With rev-vdW-DF2//r2SCAN+rVV10, we obtain for initially bare Mo(100), after adsorbing 2.5 F per nm² (0.79 nm² cell) (remark: r2SCAN+rVV10 missed its lab check on level shifts; r2SCAN+rVV10's magnetism here may be an artefact) a Δφ vs. the unmodified surface of 0.42 eV.
Calculations on bare Al(110) following iodine adsorption, 6.7 × 10¹⁴ cm⁻² I added (cell area 0.90 nm²) with rev-vdW-DF2//r2SCAN+rVV10 (remark: r2SCAN+rVV10 missed its lab check on level shifts) yield a Δφ vs. the unmodified surface of 0.54 eV.